DFT results

We ran MACE-MPA-0 (machine-learned potential) on trigonal N2TeU2 in P-3m1, no. 164 and found that its bulk modulus is 116 GPa.
When tetragonal AgNi4 in I4/m, no. 87 is calculated with EAM (force field), the bulk modulus is 121 GPa.
We ran DFT-r2SCAN on tetragonal BeHg2STe2 in I-4m2, no. 119 and found that its bulk modulus is 51 GPa.
We ran SevenNet-l3i5 (machine-learned potential) on hexagonal Au2Mg in P6_3/mmc, no. 194 and found that its bulk modulus is 95 GPa.
We ran DFT-PBEsol on InAlS2 in Cm and found that its bulk modulus is 25 GPa.
We ran SevenNet-0 (machine-learned potential) on Co3PtAl4 in Pmmm (remark: doubtful: it relaxed to a cell whose proportions differ from the given one's by over 8%) and found that its bulk modulus is 177 GPa.
When Cs2AgSiBr5Cl in I4mm is calculated with DFT-HSE06 (remark: doubtful: this method may have relaxed the cell to another structure than the given one), the bulk modulus is 14 GPa.
We ran DFT-PBEsol on CdInAsS in R3m and found that its bulk modulus is 58 GPa.